Computed values

non-crystalline In–Ga–Zn oxide with [In]:[Ga]:[Zn] = 3:1:1, In atom (bonded to 5 O; 3.15 Å from the defect) at interstitial H (charge +1; as a hydroxyl; nearest metals In at 2.6 Å, In at 2.6 Å, In at 2.8 Å, In at 2.9 Å and In at 3.1 Å) | r2SCAN (remark: not checked against measurements; a learned potential made the glass; without the cell's charged background, about 0.2 eV higher per unit of positive charge; with the core hole its sign may differ) | initial-state contribution to the In 1s binding energy shift from the average over In atoms in the defect-free film: 0.26 eV | initial-state In 1s core-level shift (CLS) from the same atom's binding energy in the pristine structure: 0.16 eV
non-crystalline In–Ga–Zn oxide with [In]:[Ga]:[Zn] = 10:1:1, In atom (bonded to 4 O; to 6 O without the defect; 2.49 Å from the defect) at interstitial H (charge -1; as a hydroxyl; nearest metals In at 2.4 Å, In at 2.5 Å, In at 2.6 Å, In at 2.7 Å and In at 2.9 Å) | r2SCAN (remark: not checked against measurements; a learned potential made the glass; the structure isn't a minimum in HSE06; it may ionize in a larger cell; metals trap two of the electrons, and in HSE06 such forms are almost never as stable as charge +1; includes a lasting rearrangement of the glass; without the cell's charged background, about 0.2 eV higher per unit of positive charge; with the core hole its sign may differ) | initial-state contribution to the In 1s binding energy shift from the average over In atoms in the defect-free film: 0.25 eV | initial-state In 1s core-level shift (CLS) from the same atom's binding energy in the pristine structure: 0.48 eV
low-density amorphous InGaZnO4 (4.75 g/cm³), In atom (bonded to 5 O; 2.95 Å from the defect) at interstitial H (charge +1; as a hydroxyl; nearest metals Ga at 2.4 Å, In at 2.7 Å, Zn at 2.9 Å, In at 2.9 Å and Zn at 3.2 Å) | r2SCAN (remark: not checked against measurements; a learned potential made the glass; without the cell's charged background, about 0.2 eV higher per unit of positive charge; with the core hole its sign may differ) | initial-state contribution to the In 1s binding energy shift from the average over In atoms in the defect-free film: -0.60 eV | initial-state In 1s core-level shift (CLS) from the same atom's binding energy in the pristine structure: 0.23 eV
non-crystalline In–Ga–Zn oxide with [In]:[Ga]:[Zn] = 2:2:1, In atom (bonded to 4 O; 2.84 Å from the defect) at interstitial H (charge +1; as a hydroxyl; nearest metals Ga at 2.5 Å, Zn at 2.6 Å, In at 2.8 Å, In at 2.8 Å and In at 3.0 Å) | r2SCAN (remark: not checked against measurements; a learned potential made the glass; without the cell's charged background, about 0.2 eV higher per unit of positive charge; with the core hole its sign may differ) | initial-state contribution to the In 1s binding energy shift from the average over In atoms in the defect-free film: 0.01 eV | initial-state In 1s core-level shift (CLS) from the same atom's binding energy in the pristine structure: 0.12 eV
In2O3 (amorphous), In atom (bonded to 5 O; 3.40 Å from the defect) at interstitial H (charge -1; as H on metal; nearest metals In at 1.8 Å, In at 2.0 Å, In at 3.1 Å, In at 3.4 Å and In at 3.4 Å) | r2SCAN (remark: not checked against measurements; a learned potential made the glass; usually not the lowest form at this charge; includes a lasting rearrangement of the glass; without the cell's charged background, about 0.2 eV higher per unit of positive charge; with the core hole its sign may differ) | initial-state contribution to the In 1s binding energy shift from the average over In atoms in the defect-free film: 0.05 eV | initial-state In 1s core-level shift (CLS) from the same atom's binding energy in the pristine structure: 0.04 eV
non-crystalline In–Ga–Zn oxide with [In]:[Ga]:[Zn] = 1:1:2, In atom (bonded to 5 O; 2.94 Å from the defect) at an O vacancy (charge 0; the missing O was bonded to 1 Ga and 3 Zn; nearest metals Ga at 1.4 Å, Zn at 1.7 Å, Zn at 2.0 Å, Zn at 2.2 Å and In at 2.9 Å) | r2SCAN (remark: not checked against measurements; a learned potential made the glass; with the core hole its sign may differ) | initial-state contribution to the In 1s binding energy shift from the average over In atoms in the defect-free film: 0.20 eV | initial-state In 1s core-level shift (CLS) from the same atom's binding energy in the pristine structure: -0.06 eV
amorphous In-Ga oxide (In:Ga = 3:1), In atom (bonded to 6 O; 2.61 Å from the defect) at interstitial H (charge -1; as a hydroxyl; nearest metals In at 2.6 Å, In at 2.6 Å, In at 2.7 Å, Ga at 2.8 Å and Ga at 2.9 Å) | r2SCAN (remark: not checked against measurements; a learned potential made the glass; it may ionize in a larger cell; metals trap two of the electrons, and in HSE06 such forms are almost never as stable as charge +1; without the cell's charged background, about 0.2 eV higher per unit of positive charge; with the core hole its sign may differ) | initial-state contribution to the In 1s binding energy shift from the average over In atoms in the defect-free film: 0.38 eV | initial-state In 1s core-level shift (CLS) from the same atom's binding energy in the pristine structure: 0.30 eV
non-crystalline In–Ga–Zn oxide with [In]:[Ga]:[Zn] = 3:1:2, In atom (bonded to 6 O; to 5 O without the defect; 3.96 Å from the defect) at an O vacancy (charge 0; the missing O was bonded to 1 In, 1 Ga and 2 Zn; nearest metals In at 1.4 Å, Zn at 1.8 Å, Zn at 2.6 Å, Ga at 3.0 Å and Ga at 3.6 Å) | r2SCAN (remark: not checked against measurements; a learned potential made the glass; with the core hole its sign may differ) | initial-state contribution to the In 1s binding energy shift from the average over In atoms in the defect-free film: 0.45 eV | initial-state In 1s core-level shift (CLS) from the same atom's binding energy in the pristine structure: 0.21 eV
amorphous In-Ga-Zn oxide (In:Ga:Zn = 5:1:3), In atom (bonded to 6 O; 2.58 Å from the defect) at an O vacancy (charge +2; the missing O was bonded to 1 In, 1 Ga and 2 Zn; nearest metals Zn at 2.0 Å, Zn at 2.3 Å, In at 2.6 Å, Ga at 2.9 Å and Ga at 3.2 Å) | r2SCAN (remark: not checked against measurements; a learned potential made the glass; includes a lasting rearrangement of the glass; without the cell's charged background, about 0.2 eV higher per unit of positive charge; with the core hole its sign may differ) | initial-state contribution to the In 1s binding energy shift from the average over In atoms in the defect-free film: -0.15 eV | initial-state In 1s core-level shift (CLS) from the same atom's binding energy in the pristine structure: 0.20 eV
non-crystalline In–Ga–Zn oxide with [In]:[Ga]:[Zn] = 1:2:1, In atom (bonded to 5 O and 1 H; to 6 O without the defect; 1.92 Å from the defect) at interstitial H (charge -1; as H on metal; nearest metals Zn at 1.6 Å, In at 1.9 Å, Ga at 2.8 Å, In at 2.9 Å and In at 2.9 Å) | r2SCAN (remark: not checked against measurements; a learned potential made the glass; usually not the lowest form at this charge; without the cell's charged background, about 0.2 eV higher per unit of positive charge; with the core hole its sign may differ) | initial-state contribution to the In 1s binding energy shift from the average over In atoms in the defect-free film: -0.30 eV | initial-state In 1s core-level shift (CLS) from the same atom's binding energy in the pristine structure: 0.10 eV
amorphous oxide of In and Ga in the atomic ratio 1:1, In atom (bonded to 5 O; 3.17 Å from the defect) at interstitial H (charge -1; as a hydroxyl; nearest metals Ga at 2.5 Å, In at 2.6 Å, Ga at 2.8 Å, In at 3.2 Å and In at 3.3 Å) | r2SCAN (remark: not checked against measurements; a learned potential made the glass; metals trap two of the electrons, and in HSE06 such forms are almost never as stable as charge +1; without the cell's charged background, about 0.2 eV higher per unit of positive charge; with the core hole its sign may differ) | initial-state contribution to the In 1s binding energy shift from the average over In atoms in the defect-free film: 0.38 eV | initial-state In 1s core-level shift (CLS) from the same atom's binding energy in the pristine structure: 0.15 eV
non-crystalline In–Ga–Zn oxide with [In]:[Ga]:[Zn] = 4:2:3, In atom (bonded to 6 O; 2.60 Å from the defect) at interstitial H (charge -1; as a hydroxyl; nearest metals In at 2.6 Å, In at 2.8 Å, Zn at 2.8 Å, In at 2.9 Å and Zn at 3.0 Å) | r2SCAN (remark: not checked against measurements; a learned potential made the glass; it may ionize in a larger cell; metals trap two of the electrons, and in HSE06 such forms are almost never as stable as charge +1; without the cell's charged background, about 0.2 eV higher per unit of positive charge; with the core hole its sign may differ) | initial-state contribution to the In 1s binding energy shift from the average over In atoms in the defect-free film: -0.68 eV | initial-state In 1s core-level shift (CLS) from the same atom's binding energy in the pristine structure: -0.13 eV
non-crystalline In–Ga–Zn oxide with [In]:[Ga]:[Zn] = 5:1:6, In atom (neighbours O at 2.05, 2.13, 2.14, 2.18 and 2.19 Å; nearest metal Ga at 3.05 Å; 3.72 Å from the defect) at interstitial H (charge +1; as a hydroxyl; nearest metals Zn at 2.4 Å, Zn at 2.4 Å, In at 2.5 Å, Zn at 2.8 Å and In at 2.9 Å) | r2SCAN (remark: not checked against measurements; a learned potential made the glass; without the cell's charged background, about 0.2 eV higher per unit of positive charge; with the core hole its sign may differ) | initial-state contribution to the In 1s binding energy shift from the average over In atoms in the defect-free film: 0.07 eV | initial-state In 1s core-level shift (CLS) from the same atom's binding energy in the pristine structure: 0.18 eV
non-crystalline In–Ga–Zn oxide with [In]:[Ga]:[Zn] = 1:3:6, In atom (with a share of the trapped electrons; neighbours O at 2.23, 2.26, 2.33 and 2.43 Å; nearest metal Zn at 2.97 Å; 3.5 Å from the defect) at interstitial H (charge -1; as a hydroxyl; nearest metals Zn at 2.5 Å, Zn at 2.6 Å, In at 2.7 Å, Ga at 3.0 Å and Zn at 3.0 Å) | r2SCAN (remark: not checked against measurements; a learned potential made the glass; it may ionize in a larger cell; metals trap two of the electrons, and in HSE06 such forms are almost never as stable as charge +1; includes a lasting rearrangement of the glass; without the cell's charged background, about 0.2 eV higher per unit of positive charge; with the core hole its sign may differ) | initial-state contribution to the In 1s binding energy shift from the average over In atoms in the defect-free film: -0.15 eV | initial-state In 1s core-level shift (CLS) from the same atom's binding energy in the pristine structure: -0.38 eV
non-crystalline In–Ga–Zn oxide with [In]:[Ga]:[Zn] = 2:1:1, In atom (bonded to 5 O; 3.03 Å from the defect) at interstitial H (charge -1; as H on metal; nearest metals Zn at 1.7 Å, In at 1.9 Å, In at 2.6 Å, Zn at 2.7 Å and In at 3.0 Å) | r2SCAN (remark: not checked against measurements; a learned potential made the glass; usually not the lowest form at this charge; without the cell's charged background, about 0.2 eV higher per unit of positive charge; with the core hole its sign may differ) | initial-state contribution to the In 1s binding energy shift from the average over In atoms in the defect-free film: -0.14 eV | initial-state In 1s core-level shift (CLS) from the same atom's binding energy in the pristine structure: -0.16 eV
non-crystalline In–Ga–Zn oxide with [In]:[Ga]:[Zn] = 4:1:1, In atom (bonded to 6 O; to 5 O without the defect; 2.18 Å from the defect) at an O vacancy (charge +2; the missing O was bonded to 4 In; nearest metals In at 2.2 Å, In at 2.2 Å, In at 2.7 Å, In at 3.4 Å and In at 3.7 Å) | r2SCAN (remark: not checked against measurements; a learned potential made the glass; includes a lasting rearrangement of the glass; without the cell's charged background, about 0.2 eV higher per unit of positive charge; with the core hole its sign may differ) | initial-state contribution to the In 1s binding energy shift from the average over In atoms in the defect-free film: -0.05 eV | initial-state In 1s core-level shift (CLS) from the same atom's binding energy in the pristine structure: 0.09 eV
non-crystalline In–Ga–Zn oxide with [In]:[Ga]:[Zn] = 2:1:3, In atom (bonded to 6 O; 3.09 Å from the defect) at interstitial H (charge -1; as H on metal; nearest metals Zn at 1.6 Å, Zn at 1.9 Å, Zn at 2.1 Å, Zn at 2.3 Å and Zn at 3.0 Å) | r2SCAN (remark: not checked against measurements; a learned potential made the glass; usually not the lowest form at this charge; without the cell's charged background, about 0.2 eV higher per unit of positive charge; with the core hole its sign may differ) | initial-state contribution to the In 1s binding energy shift from the average over In atoms in the defect-free film: -0.91 eV | initial-state In 1s core-level shift (CLS) from the same atom's binding energy in the pristine structure: 0.02 eV